r2SCAN with half a core hole run on low-density a-InGaZnO₄ (ρ = 5.24 g/cm³), O atom (neighbours Ga at 1.86 Å (which has 3 O), Zn at 1.87 Å (4 O), In at 2.06 Å (6 O); 2.84 Å from the defect) at an O vacancy (charge 0; the missing O was bonded to 1 In, 1 Ga and 1 Zn; nearest metals Ga at 1.4 Å, Zn at 1.8 Å, In at 2.2 Å, Zn at 3.0 Å and In at 3.5 Å), 1 eV broadening applied, energy calibrant: measured ZnO peak (remark: not checked against measurements; a learned potential made the glass) finished: peak cross-section of the O K-edge absorption (1st of 2 peaks) = 1.07 Mb, peak cross-section of the O K-edge absorption (2nd of 2 peaks) = 1.00 Mb